Compound  Symmetry  System  Theory  Remark  Result
Cu1 N1 Sr1  P6$_{3}$/mmc, #194  -  DFT-PBE  -  B$_{0}$ 83 GPa
Hg2 Te3 Zn1  Imm2, #44  +1.5% biaxial strain in the (010) plane  DFT (LDA)  -  E$_{strain}$ 3.431 meV atom⁻¹; average of the two in-plane principal stresses (tension taken as positive) 1.194 GPa
S1 Se1 Ti1  -  isolated sheet, on the lattice of SnSSe  hybrid DFT (HSE06)  doubtful  ionization potential (IP) 6.34 eV
Al6 Ti1 W1  P4/mmm, #123  -2.4% biaxial strain in the (001) plane, other dimensions held  PW91  -  D(E) averaged from about 0.2 eV below to about 0.2 eV above E$_{F}$ 0.302 states/eV per atom; E$_{strain}$ 19.63 meV atom⁻¹; average of the two in-plane principal stresses (tension taken as positive) -8.818 GPa